Calculated properties

When a nanosheet of Si2Te3 is calculated with LDA, the density of states within about 0.4 eV of the Fermi energy is 0.355 states/eV per atom.
We ran PBEsol on Ga substituting for In (site 1 of 2) in Au13In3 (P-6m2) (1 in 6) (remark: doubtful) and found that its density of states within about 0.4 eV of the Fermi energy is 0.295 states/eV per atom.
We ran r²SCAN+rVV10 on Ir_Co in CoRhV6 (Pm-3) (1 in 4) and found that its density of states within about 0.4 eV of the Fermi energy is 0.887 states/eV per atom.
When neutral N_i in Zr2Hf3CN4 (C2/m) (30-atom cell) is calculated with MS0, the density of states within about 0.4 eV of the Fermi energy is 0.280 states/eV per atom.
We ran r²SCAN+SOC on W_Zr in InZnRhZr (F-43m) (1 in 8) and found that its density of states within about 0.4 eV of the Fermi energy is 0.250 states/eV per atom.
When Zr_Ga in B2 GaCo (Pm-3m) (1 in 16) is calculated with BEEF-vdW, the density of states within about 0.4 eV of the Fermi energy is 0.577 states/eV per atom, the DOS spin polarization near E_F is 13.61 %, the total magnetization of the cell is 2.847 μB and the maximum site-projected spin moment is 0.218 μB.
We ran HSE03+SOC on Ti4Si2CdSb5 (Cm) (far pair) and found that its density of states within about 0.4 eV of the Fermi energy is 0.464 states/eV per atom.
We ran BEEF-vdW on neutral Fe_V in Ir9FeV2 (P4/mmm) (48-atom cell) (remark: not the ground state) and found that its density of states within about 0.4 eV of the Fermi energy is 0.818 states/eV per atom, its DOS spin polarization near E_F is 6.56 %, its total magnetization of the cell is 16.84 μB and its maximum site-projected spin moment is 2.800 μB.
We ran LDA on neutral Hg_Ir in HgIr2O6 (P-31m) (27-atom cell) and found that its density of states within about 0.4 eV of the Fermi energy is 0.718 states/eV per atom, its total magnetization of the cell is 0.001 μB and its maximum site-projected spin moment is 0.002 μB.
When P_Te (site 1 of 6) in Mo3TiSe2Te6 (P3m1) (1 in 18) is calculated with r²SCAN+rVV10, the density of states within about 0.4 eV of the Fermi energy is 0.317 states/eV per atom.
We ran MVS on A15 IrV3 and found that its density of states within about 0.4 eV of the Fermi energy is 0.739 states/eV per atom.
When Al substituting for Sn (4-fold site) in SnS (Amm2) (16.7% Al) is calculated with r2SCAN (remark: doubtful: the cells may differ in a second way, such as a distortion that only some of them made, so their differences needn't come from the stated change), the density of states within about 0.4 eV of the Fermi energy is 0.198 states/eV per atom.
We ran rev-vdW-DF2 on Sn5Au2Sr5 (C2/m) and found that its density of states within about 0.4 eV of the Fermi energy is 0.541 states/eV per atom.
When neutral Hf_Cu in CuHf5Sb3 (P63/mcm) (36-atom cell) is calculated with HSE06, the density of states within about 0.4 eV of the Fermi energy is 0.489 states/eV per atom.
When neutral Va_Zr (8-fold site) in Zr5Ge3O (P63/mcm) (36-atom cell) is calculated with LDA, the density of states within about 0.4 eV of the Fermi energy is 0.520 states/eV per atom.
When neutral Va_W (next to 3 Hf, 12 V and 1 W) in W3V8Hf (P3m1) (36-atom cell) is calculated with optB88-vdW, the density of states within about 0.4 eV of the Fermi energy is 1.014 states/eV per atom.
We ran MGGAC on Pb_Sb in CuSbSnS4 (Imma) (1 in 4) and found that its density of states within about 0.4 eV of the Fermi energy is 0.218 states/eV per atom.
When neutral Va_In in InNi3Mg2 (P63/mmc) (36-atom cell) is calculated with HISS, the density of states within about 0.4 eV of the Fermi energy is 0.400 states/eV per atom.
When Bi_Ni in Ni2HfSi2 (I4/mmm) (25% Bi) is calculated with vdW-DF3-opt2, the density of states within about 0.4 eV of the Fermi energy is 0.457 states/eV per atom.
We ran optB88-vdW on a neutral Sc vacancy (next to 5 Ag, 3 Ir and 6 Sc) in Sc4IrAg3 (R-3m) (32-atom cell) and found that its density of states within about 0.4 eV of the Fermi energy is 0.766 states/eV per atom.
We ran r²SCAN+SOC on B_C in AuHf4C2S (P-6m2) (1 in 8) and found that its density of states within about 0.4 eV of the Fermi energy is 0.412 states/eV per atom.
When Al7Cu2Ca3 (C2/m) is calculated with v2-sregTM, the density of states within about 0.4 eV of the Fermi energy is 0.383 states/eV per atom.
When Zn substituting for Pd in Ca4PdAg (P4/mcc) (1 in 4) is calculated with AM05, the density of states within about 0.4 eV of the Fermi energy is 0.716 states/eV per atom.
We ran r²SCAN+rVV10 on Ir4TaCa2Si3 (P-4m2) and found that its density of states within about 0.4 eV of the Fermi energy is 0.487 states/eV per atom.